Calculated properties

formula; space group; functional; magnetic moment [μB per atom]
LaTiAs2; Cmcm; r2SCAN+rVV10; 0.00